Computed values

1. MgCd₂HgTe₄ (R3m, #160): r²SCAN ΔHf -0.6 eV/atom
2. Ru₂Ni₆SiGe₃ (Pm, #6): PBEsol ΔHf -0.4 eV/atom
3. CoNi₂Zn (I4/mmm, #139): HSE06 (remark: doubtful: it includes the strain energy of another functional's geometry) ΔHf -0.1 eV/atom
4. CaZn₂Sb₂ (P3̄m1, #164): LDA (remark: doubtful: it includes the strain energy of another functional's geometry) ΔHf -0.4 eV/atom